DFT results

CH₃CH(CH₃)OH* dissociation to CH₃CH(CH₃)O* and H* on the PhEt-covered Ru(0001) surface (1.3 PhEt/nm²), 1.59 nm² cell, PhEt: ethylbenzene | harmonic transition-state theory on optB88-vdW//rev-vdW-DF2 (remark: the same calculation in rev-vdW-DF2 missed its lab check on clean surfaces' barriers; may be too fast, as any rise to the separated fragments isn't counted) | log10 of the rate constant of the forward reaction in s⁻¹ at 200 °C 8.2 | log10 of the rate constant of the forward reaction in s⁻¹ at 300 °C 9.0 | log10 of the rate constant of the forward reaction in s⁻¹ at 400 °C 9.6